{"compound": "a-Al₂O₃ with an OH site density of 7.2 sites/nm²", "system": "reaction OH* + OctSH → C8H17S* + H2O (OctSH = 1-octanethiol), cell footprint 2.22 nm²", "method": "ωB97M-V//r2SCAN+rVV10", "remark": "not checked against measurements; one patch of a glass that a learned potential made; the slab has a lower form", "reaction energy to the adsorbed products, relative to the separated reactants [eV]": -0.53, "energy of the separated products relative to the separated reactants [eV]": -0.12, "reaction energy from the separated reactants to the separated products, with the surface annealed [eV]": -0.26, "energy cost of desorbing the volatile by-product [eV]": 0.41}
{"compound": "dried amorphous SiO2, with strained, exposed Si and 1.4 free OH per nm²", "system": "reaction MoO2Cl2 → MoO2Cl2* (in which the surface's O-Si bond parts) at a full inhibitor layer of aniline (bound by aniline → C6H6N* + H*; 1.4 per nm²), less one molecule per cell,, 1.45 nm² cell", "method": "r2SCAN+rVV10", "remark": "not checked against measurements; one patch of a glass that a learned potential made; the slab has a lower form", "reaction energy to the adsorbed products, relative to the separated reactants [eV]": -2.13}
{"compound": "the reaction Ta((CH3)3CN)(N(CH3)2)2(NH)* → Ta((CH3)3CN)(N(CH3)2)2* + NH* on N-terminated ε-TaN(10-11)", "method": "rev-vdW-DF2", "remark": "this method puts whole depositions too far uphill", "reaction energy relative to isolated adsorbed species, without coadsorbate interactions [eV]": -1.11}
{"compound": "reaction Ru(Me-amd)2* → Ru(CH3NC(CH3)NCH2)(Me-amd)* + H* on Ru(0001)", "system": "Me-amd: N,N'-dimethylacetamidinate", "method": "optB88-vdW//rev-vdW-DF2", "remark": "this method puts whole depositions too far uphill", "reaction energy relative to isolated adsorbed species, without coadsorbate interactions [eV]": -0.33}
{"compound": "hydroxylated monoclinic ZrO₂(1̄11) facet bearing 4.5 bridging OH groups per square nanometer", "system": "reaction OH* + AcOH → OAc* + H2O (AcOH = acetic acid), cell footprint 1.33 nm²", "method": "r2SCAN+rVV10", "remark": "not checked against measurements; the product isn't quite the equation's", "reaction energy to the adsorbed products, relative to the separated reactants [eV]": -1.70, "energy of the separated products relative to the separated reactants [eV]": -1.11}
{"compound": "(111) surface of silicon with every outermost atom terminated by a single hydrogen atom", "system": "etch step (*Si)3Si• + Cl2(g) → (*Si)3SiCl + Cl(g) (the dangling bond taking Cl from Cl2), computational cell spanning 1.15 nm² in the surface plane", "method": "RPBE//r2SCAN+rVV10", "remark": "not checked against measurements; other bonds change too; without the halogen atom's spin-orbit coupling", "energy of the separated products relative to the separated reactants [eV]": -1.32, "adsorbed product complex energy with respect to the isolated reactants [eV]": -2.46}
{"compound": "clean (110) surface of molybdenum", "system": "reaction [S]* + Mo(CO)6 → [S]Mo(CO)5* + CO at a full inhibitor layer of hexanethiol (bound by HexSH → C6H13* + S* + ½ H2; 2.6 per nm²), cell footprint 1.54 nm²", "method": "r2SCAN+rVV10", "remark": "not checked against measurements", "reaction energy to the adsorbed products, relative to the separated reactants [eV]": 0.32}
{"compound": "NiAl(110) with a terrace Cl coverage of 6.5 nm⁻²", "system": "etch step *AlCl + *Cl → AlCl2(g) (the Al is an adatom, and takes Cl from the terrace), simulation cell with a 0.92 nm² cross-section parallel to the surface", "method": "RPBE//r2SCAN+rVV10", "remark": "not checked against measurements", "ΔE to the adsorbed final state, prior to desorption [eV]": -0.31, "energy of reaction forming the adsorbed product, lowest-energy structure found [eV]": -0.48}
{"compound": "a-Ta₂O₅ with an OH site density of 4.7 sites/nm²", "system": "reaction Hf(NMe2)4 → Hf(NMe2)3* + NMe2* (Hf(NMe2)4 = tetrakis(dimethylamido)hafnium), cell footprint 1.27 nm²", "method": "r2SCAN+rVV10", "remark": "not checked against measurements; one patch of a glass that a learned potential made; the slab has a lower form", "reaction energy to the adsorbed products, relative to the separated reactants [eV]": -2.02}
{"compound": "clean (111) surface of copper", "system": "reaction toluidine → C7H8N* + H* (by C-H scission; toluidine = p-toluidine), cell footprint 0.88 nm²", "method": "optB88-vdW//r2SCAN+rVV10", "remark": "not checked against measurements", "reaction energy to the adsorbed products, relative to the separated reactants [eV]": -0.07}
{"compound": "SiI₂N(CH₃)₂* → SiIN(CH₃)₂* + I* on the Si-terminated tetragonal WSi₂(112) surface", "method": "r2SCAN+rVV10//rev-vdW-DF2", "remark": "not checked against measurements", "reaction energy relative to isolated adsorbed species, without coadsorbate interactions [eV]": -0.31}
{"compound": "the reaction AlCpI2* → AlCpI* + I* on Al-terminated Al3Ta(110)", "method": "RPBE//rev-vdW-DF2", "remark": "this method puts whole depositions too far uphill", "reaction energy relative to isolated adsorbed species, without coadsorbate interactions [eV]": 0.09}
{"compound": "reaction NbCl₅* + SiI₃* → NbCl₄* + SiClI₃* on the Si-terminated NbSi₂(101̄2) surface", "method": "optB88-vdW//rev-vdW-DF2", "remark": "this method puts whole depositions too far uphill", "reaction energy relative to isolated adsorbed species, without coadsorbate interactions [eV]": 0.75}
{"compound": "the reaction Al(CH3CH(CH2)CH3)2(CH3CH(CH3)O)* → Al(CH3CH(CH2)CH3)(CH3CH(CH3)O)* + CH3CH(CH2)CH3* on Al-terminated Al3Ti(110)", "method": "rev-vdW-DF2", "remark": "this method puts whole depositions too far uphill", "reaction energy relative to isolated adsorbed species, without coadsorbate interactions [eV]": -0.24}
{"compound": "elementary step *Al(N(CH₃)₂)Cl → *Al(N(CH₃)₂) + *Cl on the Al termination of γ-TiAl(110)", "method": "rev-vdW-DF2", "remark": "this method puts whole depositions too far uphill", "reaction energy relative to isolated adsorbed species, without coadsorbate interactions [eV]": 0.81}
{"compound": "a-Si₃N₄ with an areal density of 4.3 per nm² for NH₂ and 4.3 per nm² for NH", "system": "reaction [C2H3O2]* + MoF6 → F* + [C2H3O2]MoF5 at a full inhibitor layer of acetic acid (bound by AcOH + NH2* → C2H3O2* + NH3; 4.3 per nm²), cell footprint 1.16 nm²", "method": "HSE06-D3(BJ)//r2SCAN+rVV10", "remark": "not checked against measurements; its edge-sharing tetrahedra may be unusually reactive; one patch of a glass that a learned potential made; the slab has a lower form", "reaction energy to the adsorbed products, relative to the separated reactants [eV]": -0.64, "energy of the separated products relative to the separated reactants [eV]": -0.08}